Compound & Space group & System & Theory & CBM effective mass [m_e] \\
\hline
MgAg2GeS4 & P-42m & - & r2SCAN & 0.31 \\
Zn2Ge2PAs3 & C2 & - & PBEsol+D3(BJ) & 0.05 \\
Al5NP3As & R3m & - & HSE06 & 0.23 \\
CsLiGeF6 & P312 & - & r2SCAN+rVV10 & 0.61 \\
monoclinic AlGa2AsTe3 & Cm & - & r2SCAN & 0.14 \\
ZrGe3Si2N8 & R-3m & - & r2SCAN & 0.34 \\
trigonal Sr2BaO3 & P-3m1 & - & PBEsol & 0.52 \\
orthorhombic Pt2PdK2Te4 & Fmmm & - & HLE17 & 0.65 \\
cubic BiAgRb2Cl6 & Fm-3m & lattice fixed to that of Cs2AgBiCl6 & LDA & 0.35 \\
monoclinic TaNaCs2Te2Se2 & C2 & - & PBEsol & 0.82 \\
tetragonal NbTaLu2O8 & I-4 & - & N12 & 3.17 \\
rhombohedral GaYN2 & R3m & - & MS1 & 0.18 \\